formula; space group; case; experimental value; theory; remark; result
InGa3Te2Se2; Cm; uniaxial strain ε = -3% along [010]; -; r²SCAN+D3(BJ); -; "energy relative to the unstrained structure 6.472 meV atom⁻¹; longitudinal stress in uniaxial tension (+) or compression (−) -2.393 GPa"
V2Pt3S6Se4; P3m1; -; -; rev-vdW-DF2; -; V/N 19.3 Å3/atom
In3NAs2; P3m1; at 2 GPa; -; r2SCAN; -; relative change in volume ΔV/V_0 -2.711 %
Sr6AsP2At3; C2/c; -; -; optPBE-vdW; -; calculated band gap 1.70 eV
Sc4N2Se3; C2/m; -; -; HSE06; -; calculated band gap 2.29 eV
hexagonal gallium monophosphide; -; under 6 GPa pressure; GaP (cubic, F-43m) at ambient pressure: hole mass 0.6 m_e; PBEsol; -; hole eff. mass (directional harmonic avg.) 0.287 m₀
Al4B3P7; Imm2; -; -; r²SCAN+rVV10; -; conduction-band effective mass 0.35 m₀
MnCuZn6; Fm-3m; -; -; WC; not the ground state; magnetic moment 0.27 μB/atom
K6OSe2; P-3m1; applied [1-100]–[0001] shear of +4.5%; -; HSE06; -; "calculated minimum vertical band gap 2.681 eV; median energy of optical excitations 6.651 eV; energy relative to the unstrained structure 2.300 meV atom⁻¹; shear stress 0.545 GPa"
Zr2Co2Li; Immm; -3% uniaxial strain along [010]; -; mBEEF; -; "589 nm reflectivity 56.08 %; RI at 589 nm 3.389; extinction coefficient κ (λ = 589 nm) 3.406; RI at 193 nm 0.833; extinction coefficient κ (λ = 193 nm) 2.252"
vanadium(IV) telluride; P-3m1; -; -; HSE06; -; "density of states within about 0.2 eV of the Fermi energy 0.380 states/eV per atom; spin polarisation in the vicinity of the Fermi level 37.99 %; max. atomic spin moment m_s 1.898 Bohr magnetons"
Ruddlesden-Popper distrontium titanate; -; applied [110]–[001] shear of +3%; -; SCAN; doubtful; conduction-band effective mass 0.65 m₀